First-principles data

Task: estimate the HSE06 result for neutral nickel on the platinum site in Ca<sub>3</sub>Pt<sub>2</sub>Ni<sub>7</sub> intermetallic in R-3m (36-atom cell) (remark: doubtful).
Answer: net spin moment of the cell 10.75 μB

Q: What does HSE06 give for Mg<sub>3</sub>S<sub>2</sub>Se in Cc?
A: The computed smallest direct gap is 4.068 eV.

Task: estimate the rVV10 result for AsP in P2<sub>1</sub>/m.
Answer: formation energy 0.06 eV/atom

Task: estimate the HSE06 result for a neutral yttrium vacancy defect in yttrium germanide Y<sub>2</sub>Ge<sub>3</sub> in Immm (25-atom cell, Y-rich) (remark: doubtful: it includes the strain energy of another functional's geometry).
Answer: formation energy 4.19 eV

Task: estimate the HSE06 result for Hg substituting for Al in Sc3InAl2N6 in Pmmm (1 in 8).
Answer: computed widest gap near the Fermi level 1.609 eV and computed gap between filled and empty levels 0.000 eV

Q: What does HSE06 give for the zirconium nitride Zr<sub>8</sub>N<sub>7</sub> in C2/m?
A: The density of states within about 0.4 eV of the Fermi level is 0.270 states/eV per atom.

Task: estimate the HSE06 result for In<sub>3</sub>Bi<sub>2</sub>SbS<sub>6</sub> in Cm.
Answer: computed band gap 1.27 eV

Task: estimate the N12 result for a neutral iron vacancy defect (13-fold site) in Fe<sub>6</sub>BSi<sub>2</sub> in P31m (27-atom cell, from the pure elements) (remark: doubtful: it includes the strain energy of another functional's geometry).
Answer: formation energy 1.99 eV

Task: estimate the vdW-DF-cx result for the (110) face of Sc<sub>5</sub>PtAu<sub>4</sub> intermetallic in P4/mmm (9.4 Å film).
Answer: computed band gap 0.00 eV

Q: What does PBEsol give for a neutral iridium vacancy defect (site 1 of 3) in Y<sub>2</sub>Ir<sub>4</sub>GeSi<sub>3</sub> in P-4m2 (30-atom cell, from the pure elements)?
A: The formation energy is 2.50 eV.

Task: estimate the PBEsol result for Sc<sub>6</sub>C<sub>2</sub>Bi<sub>3</sub> in I4/mmm.
Answer: formation energy -0.68 eV/atom

Task: estimate the BEEF-vdW result for antimony-site mercury in Sn<sub>2</sub>InSbTe<sub>5</sub> in P2<sub>1</sub> (1 in 4).
Answer: computed widest gap near the Fermi level 0.631 eV and computed gap between filled and empty levels 0.000 eV

Task: estimate the PBEsol result for a (010) thin film of CaPtGa<sub>2</sub> intermetallic (about 10 Å thick, with Eu for the outermost Ca).
Answer: computed band gap 0.00 eV

Q: What does HISS give for the (100) face of potassium cadmium tin sulfide K<sub>2</sub>CdSnS<sub>4</sub> in I-4 (7.2 Å film)?
A: The ionization energy is 6.69 eV.

Task: estimate the rMS-RPBEl result for 4Hb-tantalum disulphide.
Answer: density of states within about 0.4 eV of the Fermi level 0.511 states/eV per atom

Task: estimate the EAM (force field) result for Co<sub>7</sub>Pd<sub>4</sub>Ni<sub>3</sub> intermetallic in P3m1.
Answer: elastic constant C44 50.06 GPa and Poisson's ratio (Hill average) 0.346

Q: What does HSE06 give for the (11-20) face of tantalum tungsten carbide Ta<sub>3</sub>WC<sub>3</sub> in R3m (6.1 Å film)?
A: The computed band gap is 0.00 eV.

Q: What does PBEsol give for indium-site cadmium in MgLaAgIn intermetallic in F-43m (1 in 8)?
A: The substitution energy is 0.16 eV.

Q: What does PBEsol give for a neutral Tl vacancy in Tl2Fe3S4 in C2/m (36-atom cell) (remark: doubtful)?
A: The density of states within about 0.4 eV of the Fermi level is 0.704 states/eV per atom, the spin polarisation near the Fermi level is 0.10 %, the net spin moment of the cell is 0.750 μB and the largest spin moment on one atom is 0.616 μB.

Q: What does LDA give for the (11-20) surface of Au3Zn in P-6m2 (4.4 Å film)?
A: The work function is 4.79 eV.

Task: estimate the HSE06 result for the (001) face of Ge (germanium) in P4<sub>2</sub>/mnm (10.0 Å film, hydrogen-capped).
Answer: computed band gap 2.01 eV

Task: estimate the r2SCAN result for the (110) face of scandium zirconium nitride ScZr<sub>4</sub>N<sub>5</sub> in I4/m (15.2 Å film).
Answer: density of states within about 0.2 eV of the Fermi level 0.300 states/eV per atom

Task: estimate the PBEsol result for Ge<sub>2</sub>Si<sub>2</sub>C in Imm2 (remark: doubtful: it relaxed to a cell whose proportions differ from the given one's by over 8%).
Answer: density of states within about 0.4 eV of the Fermi level 0.133 states/eV per atom

Q: What does r2SCAN give for the (100) face of BaCuSF (barium copper sulfide fluoride) in P4/nmm (8.1 Å film)?
A: The ionization energy is 3.58 eV.

Task: estimate the HSEsol result for Ir4InSe8 in I-4m2.
Answer: density of states within about 0.4 eV of the Fermi level 0.482 states/eV per atom

Q: What does r2SCAN give for Mg<sub>3</sub>RuZn<sub>8</sub> intermetallic in P3m1?
A: The density of states within about 0.4 eV of the Fermi level is 0.234 states/eV per atom.

Q: What does HSE06 give for the (10-10) surface of Sr3RhIn3Sn2 in P-62m (20.0 Å film) (remark: doubtful: it includes the strain energy of another functional's geometry)?
A: The surface energy is 0.67 J/m2.

Measurements on undoped C (diamond II, Fd-3m) find a band gap of 5.47 eV.
Q: What does HSE06@PBE give for a neutral O interstitial in C in Fd-3m (54-atom cell)?
A: The computed widest gap near the Fermi level is 5.186 eV and the computed gap between filled and empty levels is 5.186 eV.

Q: What does rMS-RPBEl give for a (11-20)-oriented GaAl<sub>2</sub>B<sub>2</sub>As<sub>5</sub> surface in R3m (5.6 Å film)?
A: The computed band gap is 0.00 eV.

Q: What does r2SCAN+SOC give for Sc5Si2Bi in Fmmm?
A: The density of states within about 0.4 eV of the Fermi level is 1.063 states/eV per atom.

Q: What does PBEsol give for the (101) surface of V2MnRu3 in P4/mmm (11.3 Å film) (remark: not the ground state)?
A: The density of states within about 0.2 eV of the Fermi level is 0.892 states/eV per atom, the spin polarisation near the Fermi level is 3.56 % and the largest spin moment on one atom is 3.633 μB.

Task: estimate the HSE06 result for TiPdNiAl intermetallic in F-43m.
Answer: density of states within about 0.2 eV of the Fermi level 0.626 states/eV per atom and mean Fermi velocity 4.216 10⁵ m/s